{"compound": "cubic Zn4RuLu", "space_group": "F-43m", "method": "HSE06 hybrid DFT", "longitudinal wave speed cL in a polycrystal [km s⁻¹]": 4.702, "S-wave velocity of the polycrystalline material [km s⁻¹]": 2.709, "Debye characteristic temperature from elastic data [K]": 360.9}